Calculated properties

Formula & Symmetry & System & Method & Remark & Result \\
\hline
free-standing (0001) film of 5 cation layers cut from layered hexagonal (P63/mmc) ZnO & - & indices based on a 3.4 × 3.4 × 4.4 Å unit cell, bare surfaces & LDA on r2SCAN+rVV10 geometries & not checked against measurements & surface formation energy (mean of both faces) 0.7 J/m²; E − E_bulk(wurtzite, P63mc) 288.6 meV per cation; energy of the crystal that it was cut from relative to the bulk wurtzite (P63mc) phase 123.7 meV per cation; magnitude of the vacuum-level step across the film 0.00 eV \\
aqueous-phase reaction of Si(OH)3(OSi(OH)3) with H2O to give two molecules of Si(OH)4 & - & pure water as a continuum only, non-dissociated solutes at 1 mol/L & ωB97M-V/SMD//B3LYP-D4 & checked against only a few measurements & G(products) − G(reactants) at 25 °C 0.0 kJ/mol; ΔE_elec of reaction 18.4 kJ/mol \\
tBuCOOH adsorbed on Si0.5Ge0.5(100)-(2×1), with one H on each dimer atom & - & adsorbed as the whole molecule, 0.82 per square nanometre & r2SCAN+rVV10 & not checked against measurements; one random arrangement of the alloy; at best metastable, as a reacted form is lower in r2SCAN+rVV10 & adsorption energy (negative if bound) -0.41 eV \\
HfO2 & P21/c & baddeleyite structure, axes a < b < c, β = 100°, in uniaxial strain normal to (010), lateral lattice held & r2SCAN & on a coarse k-mesh that may miss the band edges & band gap at the r2SCAN maximum stress 4.58 eV \\
elementary step cyclo[C(CH2)CHCHCHCH]* + O* -> cyclo[C(CH)CHCHCHCH]* + OH* on the Rh(211) surface & - & - & RPBE//rev-vdW-DF2 & not checked against measurements & reaction energy at infinite separation of the adsorbed species 0.33 eV \\
Hf0.5Zr0.5O2:Ge (6.25 cat%) in the monoclinic P21/c phase & - & epitaxially strained to the (111) plane of the polar phase at -2% biaxial strain, in its own lowest-energy orientation, single Hf15Zr15Ge2O64 SQS & PBEsol & not checked against measurements; the monoclinic phase is strongly distorted & shortest pseudocubic lattice parameter 5.030 Å; intermediate edge length of the pseudocubic cell 5.134 Å; long-axis lattice parameter of the pseudocubic cell 5.344 Å \\
polar α-In2Se3-type monolayer In2S3 covered with a monolayer of ZrSe2 & - & 1×1 top layer, 1×1 polar bottom layer strained to fit, its intrinsic dipole pointing to ZrSe2 above its fourfold side & rev-vdW-DF2 & not checked against measurements & layer-layer binding energy 18.30 meV/Å²; interlayer spacing d (between the facing atomic planes) 2.960 Å \\
InP (space group F-43m) doped with Si to 1.2×10²¹ cm⁻³ (6.25% substitution of In) & - & without spin-orbit coupling, r2SCAN+rVV10 cell size and shape kept as before doping, periodically spaced neutral dopants & HSE06 on r2SCAN geometries & this method missed its lab check; the sampled k-points may miss some valleys & E_F relative to the VB edge 2.291 eV; absorption-edge blueshift 1.034 eV; m*_opt (electrons) 0.304 m_e; Drude plasma frequency 2.36 eV \\
a free-standing (011) film of 8 cation layers cut from non-polar orthorhombic (Pbcn) ZrO2 & - & indexed on a 5.0 × 5.6 × 5.2 Å cell, with 3 H2O taken up on each face per 38 Å² cell & one-shot HSE06 on r2SCAN+rVV10 orbitals and geometries & not checked against measurements; the Pbcn crystal isn't quite a minimum & ΔE vs. bulk m-phase (P21/c) and free H2O at 0 K 92.8 meV per cation \\
gas-phase ion-pair formation e⁻ + Ta(vinyl)Cl4 → Ta(vinyl)Cl3⁺ + Cl⁻ + e⁻ & - & - & B2GP-PLYP-D3(BJ)//ωB97X-D3(BJ) & not checked against measurements & thermodynamic threshold energy at 0 K 7.03 eV \\
aluminum as an impurity at the Σ = 11 (332) symmetrical tilt boundary about [1-10] in b.c.c. molybdenum & - & boundary loaded with 1.07 solute atoms per nm² & RPBE & the same calculation in r2SCAN missed its lab check & most negative segregation energy among the sites, from the most stable site in bulk Mo (negative = attractive) -0.12 eV \\
zinc blende ZnO with Cd on 33.3% of the cation sites & - & stress-free, one quasi-random Zn32Cd16O48 cell & r2SCAN+rVV10 & not checked against measurements & a 4.700 Å \\
carbon-bridged OSG (SiCOH) with bridging CH2:O = 1:3 (model Si32C16O48H32) & - & one CO molecule, bottleneck of a single cell, ring of 7 Si + 1 C + 6 O, center 2.02 Å from nearest unperturbed host atom, min. contact O–H 2.13 Å & rev-vdW-DF2 on r2SCAN+rVV10 geometries & not checked against measurements; the glass is a bond-switching model & overall permeation barrier along the optimal minimum-energy path (MEP) through the glass, referenced to the isolated gas species 1.15 eV; E_TS − E_min for diffusion (TS: highest point of the easiest path through the glass, min: lowest-energy site) 1.44 eV \\
La-doped wurtzite AlN with La on 33.3% of cation sites & - & (0001) thin film under -3% biaxial strain, one quasirandom Al32La16N48 supercell & PBEsol & not checked against measurements & static dielectric tensor component ε_11 = ε_22 at constant strain (3 ∥ c) 16.56; static dielectric tensor component ε_33 at fixed strain 18.83 \\
amorphous In-Ga-Zn oxide (In:Ga:Zn = 3:1:1) & - & O atom (neighbours In at 2.09 Å (which has 4 O), In at 2.21 Å (6 O), In at 2.26 Å (6 O), In at 2.27 Å (4 O); 2.47 Å from the defect) at an O vacancy (charge +1; the missing O was bonded to 2 In and 2 Zn; nearest metals Zn at 1.7 Å, In at 2.1 Å, Zn at 2.3 Å, In at 2.4 Å and In at 3.8 Å) & HSE06 on r2SCAN geometries & a learned potential made the glass; it may ionize in a larger cell; this form is never the stable one in HSE06 & atomic s spin population ρ_s in the PAW sphere 0.010 electrons; p-orbital spin population in the atom's PAW sphere 0.064 electrons \\
breakdown of CHNH already adsorbed on Al/Rh-terminated RhAl(110) into CH* and NH* & - & - & rev-vdW-DF2 & this method missed its lab check & forward barrier E_a,fwd, referenced to the adsorbed reactant 1.41 eV \\